At the PBEsol level, Na$_{2}$Li$_{2}$ZrS$_{3}$O [Cm, monoclinic] shows a V/N of 18 A^3/atom.
According to PBEsol, a (010)-oriented Bi$_{2}$S$_{2}$Se surface [Immm, orthorhombic] (8.3 Å thin film) has an electron affinity of 4.7 eV.
At the PET-OMAD-S (machine-learned potential) level, a neutral missing sulfur atom (site 4 of 4) in TaMoS$_{4}$ [R3m, rhombohedral] (24-atom host supercell, chemical potentials taken from the elemental phases) (remark: doubtful: it includes the strain energy of another functional's geometry) shows an E$_{f}$ of 3.3 eV.
According to HSE12s, Zr substituting for Pb in PbO2 [Pnma] (1 in 8) (remark: doubtful: the average over energy may be far from the value at the Fermi level itself, and can even change the other way) has a density of states within about 0.4 eV of the Fermi energy of 0.008 states/eV per atom.
At the HSE06 level, a substitutional tin impurity at the indium site in LaPd$_{6}$In [P4/mmm, tetragonal] (1 out of 4) shows a calculated highest occupied to lowest unoccupied eigenvalue gap of 0.000 eV.
At the PBEsol level, Ni substituting for Li in β-LiPb [Pm-3m] (25% Ni) shows a cell parameter a of 3.456 Å, a ⟨d$_{NN}$⟩ (dopant site, 8-fold coordination) of 2.883 Å and a lattice volume change on a per-atom basis of -4.919 %.
At the TASK level, Mg$_{5}$STe$_{3}$Se [Cm, monoclinic] shows a hole effective mass (harmonic mean over directions) of 0.716 mₑ.
At the HSE06 level, a (100)-oriented TaPt$_{2}$Ni surface [Pmmn, orthorhombic] (4.4 Å thin film) shows a density of states within about 0.2 eV of the Fermi energy of 0.613 states/eV per atom.
At the HISS level, In2ZrF6 [C2/m] (remark: doubtful: it relaxed to a cell whose proportions differ from the given one's by over 8%) shows a calculated widest band gap in the vicinity of the Fermi level of 4.043 eV and a calculated highest occupied to lowest unoccupied eigenvalue gap of 4.043 eV.
At the r2SCAN level, a substitutional selenium impurity at the sulfur site in FrAg$_{3}$S$_{2}$ [P$\bar{3}$m1, trigonal] (1 out of 12) shows a cell parameter a of 5.939 Å, a unit cell dimension c of 6.413 Å, a ⟨d$_{NN}$⟩ (dopant site, 3-fold coordination) of 2.494 Å and a lattice volume change on a per-atom basis of 0.783 %.
According to PBEsol, a (100)-oriented NaCuZrTe$_{3}$ surface [Pnma, orthorhombic] (14.7 Å thin film) has a surface energy σ of 0.2 J/m².
At the r2SCAN level, a neutral missing calcium atom in CaGeN [P4/nmm, tetragonal] (supercell of 24 atoms) shows an average outward breathing displacement of the defect's nearest neighbours of 0.132 Å and a largest displacement of a host atom of 0.141 Å.
According to HSE06, a substitutional bismuth impurity at the vanadium site in wakefieldite (YVO$_{4}$) (1 out of 6) has a cell parameter a of 7.163 Å, a unit cell dimension c of 6.379 Å, a ⟨d$_{NN}$⟩ (dopant site, 4-fold coordination) of 1.947 Å and a lattice volume change on a per-atom basis of 2.992 %.
At the MACE-MPA-0+D3(BJ) (machine-learned potential) level, a (110)-oriented Sc$_{2}$InAlN$_{4}$ surface [P4/mmm, tetragonal] (4.4 Å thin film) shows a surface energy σ of 1.3 J/m².
According to PBEsol, Rh5NiIn6 [P2/m] (remark: without LO-TO splitting) has a highest-frequency Γ mode without LO–TO splitting of 207 cm^-1.
At the PBEsol level, a substitutional lithium impurity at the aluminum site in Pt$_{3}$Al [I4/mcm, tetragonal] (1 out of 8) (remark: doubtful: the cells may differ in a second way, such as a distortion that only some of them made, so their differences needn't come from the stated change) shows a density of states within about 0.4 eV of the Fermi energy of 0.611 states/eV per atom.
According to r2SCAN, Al substituting for Sn in Cd3SnSe4 [I-42m] (1 in 4) has a substitutional energy of -0.7 eV.
According to optB88-vdW, a (100)-oriented Nb$_{6}$Mo surface [C2/m, monoclinic] (15.3 Å thin film) (remark: doubtful: it includes the strain energy of another functional's geometry) has a surface energy σ of 2.5 J/m².
At the PBEsol level, a (11$\bar{2}$0)-oriented CuInSn surface [R$\bar{3}$m, rhombohedral] (8.9 Å thin film) shows a surface energy σ of 0.7 J/m².
At the HSE06 level, La$_{4}$Co$_{2}$Sn$_{5}$ [C2/m, monoclinic] shows a calculated bandgap energy of 0.0 eV.
At the PBEsol level, a (101)-oriented Ti$_{3}$MoRu$_{2}$ surface [P4/mmm, tetragonal] (11.6 Å thin film) shows a work function φ of 3.9 eV.
According to LDA, the (11-20) surface of CoPt2Cu [R-3m] (13.4 Å film) (remark: doubtful: it includes the strain energy of another functional's geometry) has a surface energy σ of 2.7 J/m².
At the r2SCAN level, a (0001)-oriented InSnBr$_{3}$ surface [R$\bar{3}$, rhombohedral] (14.2 Å thin film) (remark: doubtful: it includes the strain energy of another functional's geometry) shows a surface energy σ of 0.0 J/m².
According to PBEsol, a (11$\bar{2}$0)-oriented Mg$_{2}$HgZnS$_{4}$ surface [P3m1, trigonal] (4.0 Å thin film) has a VBM depth below vacuum of 6.3 eV.
According to HSE06, a (110) thin film of Co$_{2}$PtNi$_{2}$ (roughly 7 angstroms thick, using the ordered phase's crystallographic axes, outermost platinum atoms replaced by manganese) has a calculated bandgap energy of 0.0 eV.
At the r2SCAN+D3(BJ) level, a sheet of Sn2SSe3 [R-3m] (2 layers) shows a VBM depth below vacuum of 6.4 eV.
According to mBEEF, NbIrCo$_{2}$ [P4/mmm, tetragonal] has a density of states within about 0.4 eV of the Fermi energy of 0.679 states/eV per atom.
At the PBEsol level, a neutral missing aluminum atom (next to 4 P) in In$_{3}$Al$_{3}$P$_{5}$Sb [Cm, monoclinic] (36-atom host supercell, chemical potentials taken from the elemental phases) (remark: doubtful) shows an E$_{f}$ of 4.3 eV.
At the r2SCAN level, Ca2CdO3 [P-3m1] shows an E$_{onset}$ (α = 10 μm⁻¹) of 4.096 eV, a power reflection coefficient at 589 nm of 11.85 %, a n(589 nm) of 2.050, a 589 nm extinction coefficient of 0.000, a n(193 nm) of 2.124 and a 193 nm extinction coefficient of 0.836.
At the LDA level, VZn$_{2}$Ga [P4/mmm, tetragonal] shows a V/N of 13 A^3/atom.
According to HSE06, a substitutional yttrium impurity at the lanthanum site (12-fold site) in La$_{2}$Zn$_{2}$Al$_{3}$ [Cmcm, orthorhombic] (25% Y doping) has a density of states within about 0.4 eV of the Fermi energy of 0.391 states/eV per atom.
At the r2SCAN-L level, TlPtAsO$_{6}$ [P312, trigonal] shows a calculated bandgap energy of 0.4 eV.